Simulation summary

According to DFT-r2SCAN, cubic CoPd2Zr [Fm-3m] has a V/N of 16.0 A^3/atom.
According to DFT-r2SCAN, Y4Sc4Rh9B10 [P6/mmm] (no spin) has a density ρ of 7.16 g cm⁻³, an atomisation energy per atom of 6.12 eV atom⁻¹ and a N(EF) of 0.34 per eV per atom.
At the r2SCAN+U level, BaLaCoRuO6 [P21] shows a net magnetic moment μ of 0.00 Bohr magnetons per atom.
At the DFT-r2SCAN level, orthorhombic Fe2S4Zn [Pmn21] shows a density ρ of 3.49 g cm⁻³, an E_compound − E_competing phases of 56 meV atom⁻¹ and an atomisation energy per atom of 3.85 eV atom⁻¹.
According to r2SCAN+rVV10, SiAs2Se7 [P-1] has a V/N of 28.3 A^3/atom.
At the DFT-r2SCAN level, MnFeGe2 [Pmm2] (remark: the magnetic order is undecided) shows a maximum on-site magnetic moment of 2.44 μB, a saturation magnetic polarisation Js of 0.00 T, an absolute value of the spin polarization at EF of 0.00 % and an energy of the lowest non-ferromagnetic order relative to the ferromagnetic state of -2 meV per magnetic atom.
At the r2SCAN+U level, monoclinic MgO8W3 [P2/m] (remark: the magnetic order is undecided) shows a maximum on-site magnetic moment of 0.96 μB and a saturation magnetic polarisation Js of 0.34 T.
At the DFT-r2SCAN level, orthorhombic Cr2HfMn2Ti [Imm2] shows a V/N of 15.0 A^3/atom.
At the r2SCAN+rVV10 level, monoclinic As5Rh3W [P21] shows a density ρ of 9.78 g cm⁻³, an E_compound − E_competing phases of 106 meV atom⁻¹, an atomisation energy per atom of 4.98 eV atom⁻¹ and a N(EF) of 0.22 per eV per atom.
At the r2SCAN+rVV10 level, hexagonal Al2FeNiS5 [P63mc] shows a density ρ of 3.31 g cm⁻³, an E_compound − E_competing phases of 44 meV atom⁻¹, an atomisation energy per atom of 4.52 eV atom⁻¹ and a N(EF) of 0.17 per eV per atom.
According to DFT-r2SCAN, triclinic Ag2MoPd [P-1] has a V/N of 16.1 A^3/atom.
According to DFT-PBEsol, tetragonal Al2FeMn [I4/mmm] has an E_f of -0.24 eV atom⁻¹.
According to DFT-r2SCAN, orthorhombic N4Si2Zr [Pbam] has a V/N of 10.5 A^3/atom.
At the r2SCAN+rVV10 level, the (10-12) face of hexagonal GaSbSn4 [P63mc] shows a surface energy of 0.75 J m-2.
At the PET-MAD, harmonic, on a structure that the potential relaxed and DFT didn't level, trigonal O5ScYZr [P31m] shows a lowest Γ-point optical phonon frequency from a machine-learned potential (negative if imaginary) of 112 cm-1, a highest zone-centre mode wavenumber from an ML force field neglecting LO/TO splitting of 710 cm-1, a lowest phonon frequency at cell-doubling wavevectors from a machine-learning potential (negative if imaginary) of 64 cm-1, a frequency of the most unstable phonon mode with a machine-learned interatomic potential (negative, or 0 if all modes are stable) of 0 cm-1, an upper limit of the phonon spectrum predicted by an ML potential of 729 cm-1 and an average phonon frequency from a machine-learning interatomic potential of 353 cm-1.
At the r2SCAN+rVV10 level, tetragonal PtS2Zn [P-4m2] shows a density ρ of 7.15 g cm⁻³, an E_compound − E_competing phases of 41 meV atom⁻¹ and an atomisation energy per atom of 4.19 eV atom⁻¹.
At the r2SCAN+rVV10 level, Y4CN2 [R-3m] shows an E_f of -1.28 eV atom⁻¹.
At the DFT-r2SCAN level, Mg2FeH6 [Fm-3m] shows an E_f of -0.32 eV atom⁻¹. When it is measured, the formation enthalpy is -232.2 kJ/mol, or -0.2674 eV/atom.
According to DFT-r2SCAN, monoclinic Cr2GaGe [P21/m] has a maximum on-site magnetic moment of 3.20 μB, a saturation magnetic polarisation Js of 0.00 T, an absolute value of the spin polarization at EF of 0.00 % and an energy of the lowest non-ferromagnetic order relative to the ferromagnetic state of -205 meV per magnetic atom.
According to PET-MAD, harmonic, on a structure that the potential relaxed and DFT didn't, tetragonal Ag2MgW [P4/nmm] has a lowest Γ-point optical phonon frequency from a machine-learned potential (negative if imaginary) of 6 cm-1, a highest zone-centre mode wavenumber from an ML force field neglecting LO/TO splitting of 269 cm-1, a lowest phonon frequency at cell-doubling wavevectors from a machine-learning potential (negative if imaginary) of 3 cm-1, a frequency of the most unstable phonon mode with a machine-learned interatomic potential (negative, or 0 if all modes are stable) of 0 cm-1, an upper limit of the phonon spectrum predicted by an ML potential of 290 cm-1 and an average phonon frequency from a machine-learning interatomic potential of 140 cm-1.
At the r2SCAN+rVV10 level, monoclinic InSbSn3 [C2/m] shows a bulk modulus K of 44 GPa.
According to DFT-r2SCAN, GaTi3N4 [Pm] has a density ρ of 5.27 g cm⁻³, an E_compound − E_competing phases of 192 meV atom⁻¹, an atomisation energy per atom of 5.93 eV atom⁻¹ and a N(EF) of 0.28 per eV per atom.
According to DFT-r2SCAN, the (101) surface of NiPd2Ag [P4/mmm] has a WF of 4.63 eV.
According to DFT-r2SCAN, cubic AuIrTa6 [Pm-3] has a bulk modulus K of 237 GPa.